Computed values

r²SCAN run on FeNb5 (Cmmm) finished: mean atomic volume = 16.9 Å^3/atom
r²SCAN run on AgRu2La5 (I4/mcm) finished: density of states at the Fermi level = 0.77 per eV per atom
r²SCAN run on AlMg4Y5 (P4/mmm) finished: mean atomic volume = 26.8 Å^3/atom
HSE06 run on C22H28Ag2N4O10S2 (P-1) finished: calculated direct gap E_g^dir = 3.27 eV, calculated band gap including spin-orbit coupling = 3.20 eV
r²SCAN run on Ag3Y3La2 (Immm) finished: La 5d contribution to N(E_F) in states per eV per La atom = 1.49, La 4f contribution to N(E_F) in states per eV per La atom = 0.15, Y 4d contribution to N(E_F) in states per eV per Y atom = 1.30, Ag 4d contribution to N(E_F) in states per eV per Ag atom = 0.088
r²SCAN+rVV10 run on MnPS3 (P-31m) finished: Pugh's ductility index (B/G) = 1.78, longitudinal sound velocity v_L = 4.29 km/s, shear wave velocity = 2.43 km/s, mean sound velocity v_m = 2.70 km/s, Debye temperature = 294 K, lower limit of lattice thermal conductivity = 0.68 W m⁻¹ K⁻¹
r²SCAN run on Sn2In2Pd (I41/amd) finished: absolute value of the nuclear quadrupole coupling constant of indium = 263 MHz, highest ν_NQR(In) = 43.4 MHz, V_zz at the Sn nucleus = 7.37 ×10²¹ V/m², electric field gradient asymmetry η at the tin nucleus = 0.16
r²SCAN run on AlAgMg (Pnma) finished: calculated band gap E_g = 0.00 eV